Computed values

Compound	Symmetry	Case	Theory	Remark	Result	measured
HgTe	F-43m	-0.5% uniaxial strain along [110]	DFT (r2SCAN)	-	crystallographic density D$_x$ 7.666 g/cm³; average distance from each atom to its closest neighbor 2.847 Å; minimum distance from Te to its nearest neighbors 2.847 Å; maximum distance from Te to its first-shell neighbors 2.848 Å; mean lateral strain ε$_{lat}$ 0.178 %	unstrained HgTe (F-43m): density 8.079 g/cm³ (single crystal, 290 K)
pyrite-type NiP$_2$	-	-	DFT (PBEsol)	without LO-TO splitting	highest-frequency Γ mode without LO–TO splitting 474 cm-1	-